Crystal & Space group & Method & ΔHf [eV atom⁻¹] & experimental value \\
\hline
ScRuNiAl & No. 216 & PET-OMat-S (machine-learned potential) & -0.6 & - \\
GaBAsSb & No. 24 & PET-OMat-S+D3(BJ) (machine-learned potential) & 0.1 & - \\
HfO2 & C2/m & DFT-r2SCAN & -3.7 & HfO2 (phase not stated): formation enthalpy -271 kcal/mol, or -3.92 eV/atom (298 K) \\
Ba2Ga & No. 140 & DFT-r2SCAN & -0.3 & - \\
ScIn3GaN5 & R3m & PET-OMat-S (machine-learned potential) & -0.4 & - \\
Ta2MoIr & No. 123 & BEEF-vdW & -0.4 & - \\
NaScAg2Cl6 & No. 146 & DFT-PBEsol & -1.4 & - \\
MoIn4 & No. 229 & DFT-r2SCAN & -0.1 & - \\